Neutral Te on the Hf site (TeHf) in HfZrCTe (#164) (32-atom simulation cell) was studied in optB88-vdW, where its DOS near EF (about ±0.4 eV) equals 0.290 states/eV per atom.
A Ge substitutional on Al (GeAl) in B20 PdAl (1/16 substitution) was studied in AM05, where its DOS near EF (about ±0.4 eV) equals 0.219 states/eV per atom.